DFT results

[r2SCAN+SOC] BaSrLa2Zn4Si4 [C2/m]: volume per atom = 23.9 Å³ per atom
[DD-RSH-CAM] In2Ga2AlAs4P [Cm]: calculated energy band gap = 1.29 eV
[AM05] In2TeS [Pmn21] (remark: doubtful: it includes the strain energy of another functional's geometry): energy of mixing ΔE_mix (reference states: InS and InTe, both in space group Pnnm) = 31.93 meV per atom
[MACE-MPA-0 (machine-learned potential)] Ca2SnO4 [Pbam]: ΔEf = -2.64 eV per atom